[PET-MAD (a learned potential)] 3-fold supercell of the molybdenum Σ3(112) grain boundary containing interstitial carbon at position 1: ΔE_seg per defect = -1.25 eV, excess volume = 0.197 Å
[PET-MAD (a learned potential)] Σ9(221) Cu GB co-doped with C at interstitial position 1 and S replacing the Cu atom with the small local volume: ΔE_seg per defect = 0.0579 eV, grain boundary energy = 0.973 J/m2, excess volume = 1.15 Å
[PET-MAD (a learned potential)] a Σ19(116) grain boundary in Cu, second form, with C in hole 3 and C for its roomy atom and its tight atom taken out: ΔE_seg per defect = -1.09 eV, grain boundary energy = -0.0227 J/m2, excess volume = 0.657 Å
[r²SCAN (our DFT code, relaxing)] Σ3(111) grain boundary in Cu with S at interstitial site 3 and vacancies at both the loose and the tight site, in a 3-fold supercell: ΔE_seg per defect = -0.543 eV, grain boundary energy = 0.696 J/m2, excess volume = 1.48 Å, GB resistance-area product (RA) = 1.151 fΩ m²
[PET-MAD (a learned potential)] vacancy-containing Ru (202̄3) GB (model 2, open lattice site vacant): ΔE_seg per defect = 0.197 eV, grain boundary energy = 2.97 J/m2, excess volume = 0.619 Å
[PET-MAD (a learned potential)] Σ5(210) grain boundary in Ir with P at interstitial site 1 and H at interstitial site 2 (2-fold supercell): ΔE_seg per defect = -1.18 eV, grain boundary energy = 0.242 J/m2, excess volume = 0.808 Å
[PET-MAD (a learned potential)] a Σ13(320) grain boundary in Mo with S in hole 1 and C in hole 2: ΔE_seg per defect = -2.05 eV, excess volume = 0.504 Å
[r²SCAN (our DFT code, relaxing)] a Σ3(111) grain boundary in Cu with Si in hole 1: ΔE_seg per defect = 0.654 eV, grain boundary energy = 1.91 J/m2, excess volume = 1.99 Å, GB resistance-area product (RA) = 0.2689 fΩ m²
[PET-MAD (a learned potential)] (101̄4) GB in Ru (form II) with S_Ru at the loose site: ΔE_seg per defect = -0.339 eV, grain boundary energy = 1.39 J/m2, excess volume = 0.827 Å
[PET-MAD (a learned potential)] a Σ17(530) grain boundary in Mo with its tight atom taken out: ΔE_seg per defect = -2.31 eV, grain boundary energy = 1.97 J/m2, excess volume = 0.196 Å
[r2SCAN] Ru(101̄1) GB with C_i at site 1: ΔE_seg per defect = -0.665 eV, grain boundary energy = -0.237 J/m2, excess volume = 0.464 Å, GB resistance-area product (RA) = 0.6685 fΩ m²
[PET-MAD (a learned potential)] Σ5(210) grain boundary in iridium with phosphorus atoms occupying interstices 1 and 2: ΔE_seg per defect = -1.24 eV, excess volume = 1.78 Å
[PET-MAD (a learned potential)] Σ13(510) grain boundary in Cu with substitutional O at the loose site: ΔE_seg per defect = -0.803 eV, grain boundary energy = 0.534 J/m2, excess volume = 0.715 Å
[r²SCAN (VASP, on a learned potential's structure, coarse mesh)] W Σ3(111) grain boundary with S substituted at the tight site: ΔE_seg per defect = -3.09 eV, grain boundary energy = -0.153 J/m2
[PET-MAD (a learned potential)] Σ27(552) grain boundary in Mo, second form, with S for its roomy atom and its tight atom taken out: ΔE_seg per defect = -1.86 eV, excess volume = 0.621 Å
[PET-MAD (a learned potential)] 2-fold supercell of the Σ27(115) boundary in copper containing a tight-site monovacancy: ΔE_seg per defect = -0.458 eV, grain boundary energy = 1.13 J/m2, excess volume = 0.311 Å
[PET-MAD (a learned potential)] Mo Σ13(320) GB with co-segregated interstitial C (site 1) and interstitial O (site 2): ΔE_seg per defect = -2.02 eV, grain boundary energy = -0.124 J/m2, excess volume = 0.336 Å
[PET-MAD (a learned potential)] a Σ11(113) grain boundary in Mo with O in hole 1: ΔE_seg per defect = -2.02 eV, grain boundary energy = 0.788 J/m2, excess volume = 0.303 Å
[PET-OMATPES (a learned potential)] Σ27(115) grain boundary in Co with H at interstitial sites 1 and 3 and substitutional Si at the tight site: ΔE_seg per defect = -0.327 eV, grain boundary energy = 0.228 J/m2, excess volume = 0.859 Å
[PET-OMATPES (a learned potential)] second structure of the Σ = 5 (310) boundary in cobalt with interstice 1 occupied by P and interstice 2 by B: ΔE_seg per defect = -1.43 eV, grain boundary energy = -0.57 J/m2, excess volume = 0.748 Å
[PET-OMATPES (a learned potential)] Σ17(530) grain boundary in Co, second form, with S in hole 1 and B in hole 2 and B for its tight atom: ΔE_seg per defect = -1.88 eV, grain boundary energy = -1.03 J/m2, excess volume = 0.636 Å
[PET-MAD (a learned potential)] a (10-11) grain boundary in Ru with C in hole 3 and S for its roomy atom: ΔE_seg per defect = -0.234 eV, grain boundary energy = -0.17 J/m2, excess volume = 1.91 Å
[PET-MAD (a learned potential)] ruthenium (202̄1) grain boundary containing interstitial chlorine (site 1) and interstitial carbon (site 3): ΔE_seg per defect = -0.555 eV, excess volume = 0.925 Å
[PET-OMATPES (a learned potential)] Σ5(310) grain boundary in Co, second form, with H in hole 1 and Si in hole 2 and Si in hole 3 and F for its roomy atom: ΔE_seg per defect = -0.894 eV, grain boundary energy = -1.16 J/m2, excess volume = 2.40 Å
[r2SCAN] Σ3(111) GB in Ir with Cl segregated to the large-volume substitutional site in a 2-fold supercell: ΔE_seg per defect = -2.32 eV, grain boundary energy = -2.73 J/m2, excess volume = 1.43 Å, GB resistance-area product (RA) = 0.686 fΩ m²
[PET-MAD (a learned potential)] a Σ3(111) grain boundary in Mo with O in hole 1 and S in hole 3 and its roomy atom taken out: ΔE_seg per defect = -2.19 eV, grain boundary energy = -1.84 J/m2, excess volume = 1.82 Å
[r²SCAN (our DFT code)] Σ11(113) cobalt grain boundary containing an interstitial hydrogen impurity at site 1: ΔE_seg per defect = -0.129 eV, grain boundary energy = 0.362 J/m2
[PET-MAD (a learned potential)] a Σ3(112) grain boundary in W with C in hole 1, in a 2-fold cell: ΔE_seg per defect = -1.78 eV, excess volume = 0.308 Å
[r2SCAN] Ir Σ3(111) with B_i at GB site 1: ΔE_seg per defect = -0.863 eV, grain boundary energy = -1.98 J/m2, excess volume = 1.06 Å